tetragonal SnPbSr₂O [P4/mmm] was studied in DFT (PBEsol) (remark: doubtful: the cell and its end members may not have kept one structure), where its energy of mixing from Sr3SnO and Pb3SnO in the Pm-3m structure equals -70.36 meV/atom.